Calculated properties

transition-state theory on r²SCAN+rVV10 (no better than guessing on published processes) predicts that the initial uptake of HfCl4 after the inhibitor butanethiol (100 Pa; a full layer wherever it stays) on bare NiSi(010), in the setting Pnma, whose b is the shortest axis versus amorphous SiO2 with 4.1 OH per nm² (P$_{prec}$ = 10 Pa) (remark: this method missed its lab check on sticking probabilities; first steps on ideal surfaces, not a film's selectivity; one patch of a glass that a learned potential made; the slab has a lower form; this approach missed its lab check on selectivity; uptake on NiSi(010) may be too low) has a log10 of the uptake rate on NiSi(010) over that on SiO$_2$ at 150 °C of -7.7.